ordered Ge<sub>1.5</sub>Si<sub>1.5</sub>N<sub>4</sub> (C2, No. 5), point defect Bi<sub>Si</sub> (site 1 of 2), substitution level 1/6 | PBE0 (remark: doubtful) | total spin magnetic moment of the cell: 0.500 μB | maximum site-projected spin moment: 0.085 μB
LiAgTa<sub>2</sub>O<sub>6</sub> (R3, No. 146), neutral point defect V<sub>Ta</sub> (site 2 of 2), 40-atom host supercell | PBE+rVV10L | total spin magnetic moment of the cell: 1 μB | maximum site-projected spin moment: 0.324 μB
HfSnO4 (Cmmm), neutral Hf vacancy, 24-atom cell | DFT-PBEsol | total spin magnetic moment of the cell: 3.937 μB | maximum site-projected spin moment: 0.595 μB
MgZn4O5 (Cm), neutral Zn vacancy (site 3 of 4), 30-atom cell | DFT (LDA) (remark: doubtful: the moment doesn't fit the electron count, so bands are partly filled on this k-mesh) | total spin magnetic moment of the cell: 1.845 μB | maximum site-projected spin moment: 0.210 μB
β-cristobalite silicon dioxide (I-42d, No. 122), point defect Al<sub>Si</sub>, (001)-oriented, in-plane biaxial strain of +1%, 1 of 8 sites doped | DFT-PBE | total spin magnetic moment of the cell: 1 μB | maximum site-projected spin moment: 0.123 μB
lithium aluminum disulfide (LiAlS<sub>2</sub>) (R3m, No. 160), neutral point defect V<sub>Al</sub>, 28-atom host supercell | DFT-PBEsol | total spin magnetic moment of the cell: 1 μB | maximum site-projected spin moment: 0.253 μB
In<sub>6</sub>SbAs<sub>4</sub>P (Cm, No. 8), neutral point defect Sb<sub>In</sub> (site 4 of 4), 36-atom host supercell | DFT-PBE (remark: doubtful) | total spin magnetic moment of the cell: 0.193 μB | maximum site-projected spin moment: 0.044 μB
BiSi<sub>2</sub>NbO<sub>8</sub> (I-4m2, No. 119), vanadium-for-Si substitution (site 1 of 2), substitution level 1/6 | LDA+U | total spin magnetic moment of the cell: 1.001 μB | maximum site-projected spin moment: 0.565 μB
ZnGeN2 (P3m1), neutral Zn-on-Ge antisite, 36-atom cell | DFT (LDA) | total spin magnetic moment of the cell: 0.000 μB | maximum site-projected spin moment: 0.000 μB
beryllium sulphate (BeSO<sub>4</sub>) (I-4, No. 82), neutral point defect F<sub>i</sub>, 30-atom host supercell | DFT-PBE | total spin magnetic moment of the cell: 1 μB | maximum site-projected spin moment: 0.190 μB
ordered Cd<sub>0.5</sub>Hg<sub>0.5</sub>S<sub>0.5</sub>Se<sub>0.5</sub> (P3m1, No. 156), point defect Sb<sub>Se</sub>, substitution level 1/9 | DFT-PBE (remark: doubtful) | total spin magnetic moment of the cell: 0.439 μB | maximum site-projected spin moment: 0.135 μB
ordered ZnGe<sub>0.5</sub>Si<sub>0.5</sub>N<sub>2</sub> (Pc, No. 7), neutral point defect V<sub>N</sub> (site 2 of 4), 32-atom host supercell | DFT-PBE | total spin magnetic moment of the cell: 1 μB | maximum site-projected spin moment: 0.141 μB